First-principles data

[MS0] AlAsGa2Te3 (010) surface [Cm], 8.2 Å film: ionization potential = 5.5 eV
[DFT (r2SCAN)] O5Ru2 (001) surface [C2/m], 9.7 Å film: ⟨dNN⟩ = 1.820 Å, distance between the top and bottom atomic planes of the slab = 9.970 Å, shortest interatomic distance d_min = 1.672 Å
[PBEsol+SOC] AlCr2Fe (110) surface [F-43m], 4.0 Å film (remark: doubtful): total magnetic moment per atom = 0.5 μB/atom
[SCAN+rVV10] Hf4IrZn3 [Pmmm], neutral N interstitial defect, 32-atom cell, from the pure elements (remark: doubtful: it includes the strain energy of another functional's geometry): formation energy = -2.2 eV
[hybrid DFT (HSE06)] L21 CuRh2Sn, substitutional Ru on the Rh site, 1 in 16: ΔE_sub = 1.3 eV
[DFT-PBEsol] VCoGe [Pnma], (010) surface, 5.5 Å film: total magnetic moment per atom = 0.2 μB/atom
[HISS] La4Sb2Sn [I-42d]: DOS within ~0.4 eV of EF = 0.769 states/eV per atom
[r2SCAN+rVV10] w-boron nitride, substitutional Fe on the B site, 1 in 36: net spin magnetic moment per cell = 5 μB, largest local spin magnetic moment μ_spin = 3.472 μB
[r2SCAN+D3(BJ)] Pt2Se4Te2V [C2/m], neutral Cu interstitial defect, 27-atom cell, from the pure elements: formation energy = 0.3 eV
[HISS] MnReSi2Sr2 [P-4m2]: DOS within ~0.4 eV of EF = 0.426 states/eV per atom, DOS spin polarization near EF = 6.71 %, largest local spin magnetic moment μ_spin = 3.975 μB
[hybrid DFT (HSE06)] CsI4RbTl2 [P2/m]: theoretical largest gap near EF = 3.755 eV, theoretical E_LUMO − E_HOMO = 3.755 eV
[BLYP] Au4SnSr [F-43m], substitutional La on the Sr site, 1 in 4 (remark: doubtful): ΔE_sub = -0.2 eV
[DFT (r2SCAN)] IrRh2Ta3 [P4/mmm], neutral Ta-site vacancy (next to 4 Ir, 4 Rh and 4 Ta), 24-atom cell, from the pure elements: formation energy = 2.4 eV
[DFT (LDA)] TeV2 [P4/nmm], substitutional S on the Te site, 1 in 8 (remark: doubtful: it includes the strain energy of another functional's geometry): ΔE_sub = -1.6 eV
[BEEF-vdW] Ti2VC2 [C2/m], (001) surface, 22.1 Å film (remark: doubtful: it includes the strain energy of another functional's geometry): surface formation energy = 2.5 J/m2
[hybrid DFT (HSE06)] S4Se2Sn2Ta, substitutional Te on the S site (next to 3 Sn) in a sheet, 1 in 12: DOS within ~0.4 eV of EF = 0.174 states/eV per atom
[DFT-PBEsol] Ba4In2O [I41/amd]: theoretical band-gap energy = 0.0 eV
[hybrid DFT (HSE06)] CoTeBr [Cm], neutral Br vacancy, 36-atom cell (remark: doubtful: the run may have ended in a false, metastable or unconverged electronic or spin state): theoretical largest gap near EF = 0.781 eV, theoretical E_LUMO − E_HOMO = 0.781 eV, largest local spin magnetic moment μ_spin = 0.988 μB
[hybrid DFT (HSE06)] O12VY6 [R-3]: DOS within ~0.4 eV of EF = 0.186 states/eV per atom, DOS spin polarization near EF = -87.99 %, largest local spin magnetic moment μ_spin = 0.171 μB
[r2SCAN+SOC] Ga4N3P [R3m], (11-20) surface, 8.3 Å film: ionization potential = 5.0 eV
[rMS-RPBEl] CaCu2O4Sb2Se2 [C2/m], substitutional Bi on the Sb site, 1 in 8: DOS within ~0.4 eV of EF = 0.351 states/eV per atom
[LDA+U] H2CoSO5 [C2/c]: largest local spin magnetic moment μ_spin = 2.660 μB
[DFT (r2SCAN)] Ir2Zr (001) surface [I41/amd], 6.2 Å film: surface formation energy = 2.6 J/m2
[hybrid DFT (HSE06)] Ga2Pt2Rh [P-3m1]: theoretical band-gap energy = 0.0 eV
[optB88-vdW] HfZrTa2Se8 [C2/m], sheet, 1 layer: E_vac − EF = 5.1 eV
[DFT (r2SCAN)] La2O6PtZn (11-20) surface [R-3], 8.5 Å film: E_vac − E_CBM = 4.7 eV
[SOGGA] Zn2NBr [Pna21], (100) surface, 6.2 Å film (remark: doubtful: it includes the strain energy of another functional's geometry): surface formation energy = 0.5 J/m2
[DFT-PBEsol] FeTaTi2 (110) surface [P4/mmm], 10.5 Å film: surface formation energy = 2.4 J/m2
[r2SCAN+rVV10] B4Co4Fe3Ni [Cmm2], neutral antisite Ni on the Co sublattice (next to 4 B, 3 Co, 5 Fe and 3 Ni), 36-atom cell, from the pure elements: formation energy = 0.1 eV
[DFT (r2SCAN)] Y6CSe5 [C2/m]: length of lattice vector a = 6.961 Å, unit-cell parameter b = 12.03 Å, c lattice constant = 6.945 Å
[PET-OMat-S (machine-learned potential)] AlAsGaSb [P1], neutral antisite As on the Al sublattice (site 1 of 3), 36-atom cell, from the pure elements: formation energy = 1.7 eV
[DFT (r2SCAN)] AlO3V (010) surface [P21/m], 12.2 Å film (remark: not the ground state): total magnetic moment per atom = 0.4 μB/atom